{"formula": "reaction Sc(cyclo[CCHCHCHCH])Cp2* → ScCp2* + cyclo[CCHCHCHCH]* on Al/Sc-terminated Al3Sc(111)", "xc": "rev-vdW-DF2", "remark": "the surface itself rearranges", "transition-state Sc–C bond length for the bond being broken [angstrom]": 3.46, "modulus of the imaginary harmonic frequency of the transition structure on a rigid slab [cm^-1]": 76, "net Bader charge of the adsorbate at the transition state [e]": -1.32, "ZPE correction to the forward barrier [eV]": 0.00}